At the r2SCAN meta-GGA level, a pair made of lanthanum replacing hafnium and tantalum replacing hafnium in m-HfO2 (in the q = 0 charge state) (remark: such values missed their lab check, which had only other elements) shows a defect-induced change in the 4f binding energy of one hafnium atom 4.5 Å from the center of the defect (initial-state model, relative to the perfect crystal) of 0.08 eV and a defect-induced change in the 4f binding energy of one hafnium atom 4.7 Å from the center of the defect (initial-state model, relative to the perfect crystal) of -0.12 eV.